Formula & Space group & Case & Theory & Remark & Result \\
\hline
Ge4ScBi3Te10 & Pm & +0.75% biaxial strain in the (001) plane & PBEsol & doubtful & strain energy per atom 1.014 meV per atom \\
WMoO6 & Pmm2, orthorhombic & (001) biaxial strain, ε∥ = +2.4%, ε⊥ = 0 & PET-OMat-S (machine-learned potential) & - & strain energy per atom 25.09 meV per atom; half-trace of the in-plane stress tensor (compression negative) 11.15 GPa \\
Sn2SeTe & Cm, monoclinic & +1.5% [001] uniaxial strain, lateral dimensions fixed & rSCAN & - & strain energy per atom 1.509 meV per atom; applied uniaxial stress (σ > 0 for tension) 1.060 GPa \\
Rb2PdF6 & Fm-3m, cubic & under biaxial strain of -2% in the (001) plane & rev-vdW-DF2 & - & strain energy per atom 1.494 meV per atom; half-trace of the in-plane stress tensor (compression negative) -0.657 GPa \\
Sc2InAlN4 & P2/m, monoclinic & +2.25% [001] uniaxial strain, lateral dimensions fixed & PBE & - & strain energy per atom 6.700 meV per atom; applied uniaxial stress (σ > 0 for tension) 8.617 GPa \\
zinc-blende CdTe & F-43m & -1% biaxial strain in the (110) plane & PBEsol & - & strain energy per atom 1.620 meV per atom; half-trace of the in-plane stress tensor (compression negative) -0.655 GPa \\
Ru4Ge3Si & R3, rhombohedral & under biaxial strain of -1% in the (11-20) plane & PBE & - & strain energy per atom 3.518 meV per atom; half-trace of the in-plane stress tensor (compression negative) -3.652 GPa \\
CrWN2 & Pmm2, orthorhombic & shear strain of +4.5% between the [010] and [001] directions & PET-OMAD-S (machine-learned potential) & - & strain energy per atom 9.444 meV per atom; shear component of the stress tensor 7.851 GPa \\
InGa6AlN8 & Pm & -0.5% biaxial strain in the (010) plane & r²SCAN & - & strain energy per atom 0.702 meV per atom; half-trace of the in-plane stress tensor (compression negative) -1.924 GPa \\
cubic WO3 & - & under biaxial strain of +1% in the (001) plane & PBEsol & - & strain energy per atom 5.327 meV per atom; half-trace of the in-plane stress tensor (compression negative) 6.458 GPa \\
MgHgZnS3 & P3m1, trigonal & (0001) biaxial strain, ε∥ = -2.4%, ε⊥ = 0 & PBEsol & - & strain energy per atom 12.22 meV per atom; half-trace of the in-plane stress tensor (compression negative) -3.686 GPa \\
MgCd5S3Se3 & P3m1, trigonal & under biaxial strain of -0.5% in the (0001) plane & PBE & - & strain energy per atom 0.476 meV per atom; half-trace of the in-plane stress tensor (compression negative) -0.419 GPa \\
Mo3VS2Te6 & Pmm2 & +1.5% biaxial strain in the (010) plane & rev-vdW-DF2 & doubtful & strain energy per atom 4.494 meV per atom \\
B2 MnAu & - & under biaxial strain of +1.5% in the (111) plane & SevenNet-l3i5 (machine-learned potential) & - & strain energy per atom 4.457 meV per atom; half-trace of the in-plane stress tensor (compression negative) 2.845 GPa \\
Pb2Sn4SSe5 & Cm, monoclinic & -0.5% [001] uniaxial strain & r²SCAN & - & strain energy per atom 0.098 meV per atom; applied uniaxial stress (σ > 0 for tension) -0.155 GPa \\
4H-SiC & - & under biaxial strain of +0.5% in the (10-10) plane & MACE-MPA-0 (machine-learned potential) & - & strain energy per atom 0.848 meV per atom; half-trace of the in-plane stress tensor (compression negative) 2.544 GPa \\
In2Ga3AlSb6 & P3m1, trigonal & shear strain of +3% between the [1-100] and [11-20] directions & PET-OMAD-S+D3(BJ) (machine-learned potential) & - & strain energy per atom 2.082 meV per atom; shear component of the stress tensor 0.755 GPa \\
Si2GeO6 & C222, orthorhombic & under biaxial strain of -2% in the (001) plane & PET-OMAD-S+D3(BJ) (machine-learned potential) & - & strain energy per atom 3.834 meV per atom; half-trace of the in-plane stress tensor (compression negative) -2.119 GPa \\
CoGa3 & P42/mnm, tetragonal & -1% [001] uniaxial strain & PBEsol & - & strain energy per atom 0.717 meV per atom; applied uniaxial stress (σ > 0 for tension) -1.213 GPa \\
MgZnO2 & Pm, monoclinic & under biaxial strain of -1% in the (001) plane & rigid-ion Morse (force field) & - & strain energy per atom 2.220 meV per atom; half-trace of the in-plane stress tensor (compression negative) -3.878 GPa \\
WTe2 & - & sheet, strained +0.5% along both in-plane axes & PBEsol & - & strain energy per atom 0.511 meV per atom; mean in-plane stress (σxx + σyy)/2 (negative in compression) 0.554 N/m \\
NaY2CuS4 & Cmcm & +1.5% uniaxial strain along [001], other dimensions held & MACE-MPA-0+D3(BJ) (machine-learned potential) & - & strain energy per atom 1.546 meV per atom; applied uniaxial stress (σ > 0 for tension) 1.561 GPa \\
tetragonal Mo2N & - & under biaxial strain of -0.5% in the (001) plane & PET-OMat-S (machine-learned potential) & - & strain energy per atom 0.998 meV per atom; half-trace of the in-plane stress tensor (compression negative) -2.686 GPa \\
Fe2PtPdNi4 & Pmmm & +2% biaxial strain in the (001) plane, other dimensions held & PET-OMat-S (machine-learned potential) & - & strain energy per atom 11.94 meV per atom; half-trace of the in-plane stress tensor (compression negative) 7.381 GPa \\